{"compound": "Zn5S2SeTe2", "space_group": "R3m", "system": "+1.5% uniaxial strain along [1-100]", "method": "DFT (PBEsol)", "strain energy per atom [meV/atom]": 1.223, "σ (uniaxial, tension positive) [GPa]": 1.129}
{"compound": "C2GeSi", "space_group": "P-4m2", "system": "+2% biaxial strain in the (001) plane", "method": "DFT (r2SCAN)", "strain energy per atom [meV/atom]": 11.03, "avg. in-plane stress (+ = tension) [GPa]": 7.839}
{"compound": "CN4Si2", "space_group": "Aea2", "system": "-1.2% uniaxial strain along [100]", "method": "r2SCAN+rVV10", "strain energy per atom [meV/atom]": 0.820, "σ (uniaxial, tension positive) [GPa]": -1.671}
{"compound": "AgCuGeHgSe4", "space_group": "I-4", "system": "+0.5% biaxial strain in the (100) plane", "method": "N12", "strain energy per atom [meV/atom]": 0.148, "avg. in-plane stress (+ = tension) [GPa]": 0.271}
{"compound": "orthorhombic LaO4Ta", "system": "-2.4% biaxial strain in the (010) plane", "method": "DFT (r2SCAN)", "strain energy per atom [meV/atom]": 20.25, "avg. in-plane stress (+ = tension) [GPa]": -10.14}
{"compound": "AsGa4PSb2", "space_group": "I-4", "system": "+1.5% uniaxial strain along [100]", "method": "PET-OMAD-S (machine-learned potential)", "strain energy per atom [meV/atom]": 1.112, "σ (uniaxial, tension positive) [GPa]": 0.985}
{"compound": "cubic NNi4", "system": "+1.2% biaxial strain in the (001) plane", "method": "CHGNet 0.3.0 (machine-learned potential)", "strain energy per atom [meV/atom]": 2.123, "avg. in-plane stress (+ = tension) [GPa]": 2.763}
{"compound": "Sn3Ge8Pb", "space_group": "P3m1", "system": "-2.25% biaxial strain in the (11-20) plane, other dimensions held", "method": "DFT (PBEsol)", "strain energy per atom [meV/atom]": 10.85, "avg. in-plane stress (+ = tension) [GPa]": -3.087}
{"compound": "Cd3MgS3Se", "space_group": "P3m1", "system": "-2.4% biaxial strain in the (0001) plane", "method": "WC", "strain energy per atom [meV/atom]": 7.999, "avg. in-plane stress (+ = tension) [GPa]": -2.137}
{"compound": "brownmillerite In2O5Sr2", "space_group": "Ima2", "system": "+2.4% biaxial strain in the (100) plane, other dimensions held", "method": "DFT (r2SCAN)", "strain energy per atom [meV/atom]": 13.18, "avg. in-plane stress (+ = tension) [GPa]": 5.320}
{"compound": "orthorhombic tridymite (O2Si)", "space_group": "C2221", "system": "+1% biaxial strain in the (001) plane, other dimensions held", "method": "Tersoff (force field)", "strain energy per atom [meV/atom]": 1.536, "avg. in-plane stress (+ = tension) [GPa]": 1.522}
{"compound": "Cu3Sc3SiSe8", "space_group": "P-4", "system": "-1.2% biaxial strain in the (001) plane", "method": "r2SCAN+SOC", "strain energy per atom [meV/atom]": 0.676, "avg. in-plane stress (+ = tension) [GPa]": -0.369}
{"compound": "AgC2N3", "space_group": "Pnma", "system": "+2% biaxial strain in the (001) plane, other dimensions held", "method": "DFT (PBEsol)", "strain energy per atom [meV/atom]": 0.623, "avg. in-plane stress (+ = tension) [GPa]": 0.255}
{"compound": "HgSTe4Zn4", "space_group": "R3m", "system": "+0.5% uniaxial strain along [1-100]", "method": "PET-MAD-S 1.6 (machine-learned potential)", "strain energy per atom [meV/atom]": 0.146, "σ (uniaxial, tension positive) [GPa]": 0.318}
{"compound": "Al2GaN4Sc", "space_group": "Cmmm", "system": "+2% biaxial strain in the (100) plane", "method": "PET-OMat-S (machine-learned potential)", "strain energy per atom [meV/atom]": 11.98, "avg. in-plane stress (+ = tension) [GPa]": 9.811}
{"compound": "2H-SZn", "system": "-1.6% uniaxial strain along [11-20]", "method": "DFT (r2SCAN)", "strain energy per atom [meV/atom]": 1.545, "σ (uniaxial, tension positive) [GPa]": -1.550}